Simulation summary

crystal & space group & theory & theoretical E$_{gap}$ [eV] \\
\hline
KCo$_3$CrO$_8$ & No. 8 & r2SCAN & 0.00 \\